[r2SCAN] tetragonal Y2AgAl (space group #123): colour CIELAB (L*) = 80, colour CIELAB (a*) = -1, colour CIELAB (b*) = 9, colour CIELAB (C*) = 9
[r2SCAN] Tl5Os2Br12 (space group P-1): Curie Weiss temperature = 10 K
[r2SCAN] Ba2Pt6InGa (space group R-3m): nearest neighbours (Pt–Ga) = 2.47 Å, nearest neighbours (Pt–In) = 2.68 Å, nearest neighbours (Ba–Pt) = 3.25 Å
[r2SCAN+rVV10] monoclinic PuSnCl5 (space group #11): electron effective mass = 13.00 electron masses
[r2SCAN] NpPO4 (space group P21/c): electron mass (at 12° from the normal to the bc plane) = 39 m_e
[r2SCAN] tetragonal MoRh4Pt4 (space group #139) (remark: metallic, and in good metals electrons carry most of the heat): bulk over shear modulus = 2.08, longitudinal sound speed = 5.34 km/s, transverse sound speed = 2.89 km/s, mean sound speed = 3.22 km/s, Debye temperature = 393 K, minimum lattice thermal conductivity = 1.0 W/(m K)
[r2SCAN+U] Na2CuF4 (space group P21/c): magnetic moment = 0.14 μB per atom
[r2SCAN+U+rVV10] C4H12N2O6V2 (space group P21/c): formation energy = -0.85 eV per atom
[r2SCAN] monoclinic Ca2Pd3Ga2 (space group #12): mean Bader charge (Ca) = 1.38 e, mean Bader charge (Pd) = -0.90 e, mean Bader charge (Ga) = -0.03 e
[r2SCAN] tetragonal Sr3LaZn4 (space group #123): width of hyperbolic range = 0.00 eV, mean interband ε2 from 800 to 2500 nm = 38
[r2SCAN] orthorhombic LuNiGe3 (space group #65): colour CIELAB (L*) = 79, colour CIELAB (a*) = 0.00, colour CIELAB (b*) = 3, colour CIELAB (C*) = 3
[r2SCAN+U] monoclinic Mn5Ti3O16 (space group #8): electrons per atom (filled shells, Mn 3d) = 4.8, band centre from the valence band top (filled shells, Mn 3d) = -3.74 eV, electrons per atom (filled shells, Ti 3d) = 1.9, band centre from the valence band top (filled shells, Ti 3d) = -3.29 eV, electrons per atom (filled shells, O 2p) = 4.9, band centre from the valence band top (filled shells, O 2p) = -2.64 eV
[r2SCAN] monoclinic CuNiTe4 (space group #12): reflectance (450 nm) = 62 %, reflectance (550 nm) = 70 %, reflectance (633 nm) = 73 %, reflectance (650 nm) = 73 %
[r2SCAN shifted to the HSE06 gap] monoclinic Ba2Ga2SiO7 (space group #4): refractive index at long wavelengths = 1.73, electronic permittivity = 2.98, refractive index at 589 nm = 1.75, birefringence at long wavelengths = 0.018, birefringence at 589 nm = 0.019, Abbe number = 52
[r2SCAN] tetragonal CuAg4Au4 (space group #139): interband ε2 (3 eV) = 5.5, interband ε2 (5 eV) = 4.3
[r2SCAN] Rb3V5O14 (space group P31m): elastic constant (C11) = 132 GPa, elastic constant (C12) = 70.3 GPa, elastic constant (C13) = 21.6 GPa, elastic constant (C33) = 26.0 GPa, elastic constant (C44) = 17.4 GPa, elastic constant (C15) = -1.0 GPa
[r2SCAN] orthorhombic Y4NS3 (space group #65): nearest neighbours (Y–N) = 2.47 Å, nearest neighbours (Y–S) = 2.70 Å
[r2SCAN] orthorhombic LiAc4RhO8 (space group #65): volume = 16.1 Å³ per atom
[r2SCAN+rVV10] orthorhombic Sr3Bi2O (space group #63): mean Bader basin volume (Sr) = 20.7 Å³, mean Bader basin volume (Bi) = 51.2 Å³, mean Bader basin volume (O) = 18.9 Å³
[r2SCAN+U] InVO(PO4) (space group P-1): magnetic moment = 0.00 μB per atom
[r2SCAN] monoclinic SrAg9Zn3 (space group #12): width of hyperbolic range = 0.00 eV, mean interband ε2 from 800 to 2500 nm = 41
[r2SCAN] orthorhombic KMnUS3 (space group #63): states at the Fermi level per eV per atom of its element (Mn 3d) = 0.22, states at the Fermi level per eV per atom of its element (U 6d) = 0.26, states at the Fermi level per eV per atom of its element (U 5f) = 0.54, states at the Fermi level per eV per atom of its element (S 3p) = 0.031
[r2SCAN] monoclinic Y4CoRu (space group #15): plasma frequency = 2.09 eV, rms Fermi velocity = 2.37 ×10⁵ m/s, resistivity times mean free path = 29.5 ×10⁻¹⁶ Ω m², lowest plasma frequency = 1.76 eV, highest plasma frequency = 2.38 eV, resistivity times mean free path along best axis = 23.1 ×10⁻¹⁶ Ω m²
[r2SCAN+U] triclinic CrV(P2O7)2 (space group #1): field gradient Vzz (Cr) = 0.67 ×10²¹ V/m², field gradient's asymmetry (Cr) = 0.45, quadrupole coupling size (Cr) = 2.43 MHz, highest NQR line (Cr) = 1.26 MHz, field gradient Vzz (V) = -3.19 ×10²¹ V/m², field gradient's asymmetry (V) = 0.51
[r2SCAN] orthorhombic LuTc4Ge2 (space group #65): interband ε2 (3 eV) = 33, interband ε2 (5 eV) = 12
[r2SCAN+rVV10] monoclinic Th(C2O4)2·4H2O (space group #15): field gradient Vzz (Th) = -9.00 ×10²¹ V/m², field gradient's asymmetry (Th) = 0.57, quadrupole coupling size (Th) = 677 MHz, highest NQR line (Th) = 192 MHz
[r2SCAN+rVV10] rhombohedral Cs3Gd2Br9 (space group #167): nearest neighbours (Gd–Br) = 2.73 Å, nearest neighbours (Cs–Br) = 3.81 Å
[r2SCAN] tetragonal LaAg5F8 (space group #119): electron density of states mass = 0.56 m_e, effective density of conduction states at 300 K = 1.1e+19 per cm³, distance to the next conduction band = 3.61 eV, hole mass = 7.3 m_e, hole density of states mass = 13 m_e, effective density of valence states at 300 K = 1.2e+21 per cm³
[r2SCAN] monoclinic TbTmO2(OH)2 (space group #6): electron mass (along b) = 0.41 m_e, electron mass (normal to the bc plane) = 0.50 m_e, electron mass (along c) = 0.55 m_e
[r2SCAN+rVV10] orthorhombic Na2EuMgSb2 (space group #26): mean Bader basin volume (Na) = 11.1 Å³, mean Bader basin volume (Eu) = 23.0 Å³, mean Bader basin volume (Mg) = 8.1 Å³, mean Bader basin volume (Sb) = 58.6 Å³
[r2SCAN] orthorhombic Fe2CoB2 (space group #71): site moments (Fe) = 2.38 μB, site moments (Co) = 1.05 μB, site moments (B) = -0.09 μB
[r2SCAN] tetragonal Ca2ScPt4Al3 (space group #115): volume = 19.4 Å³ per atom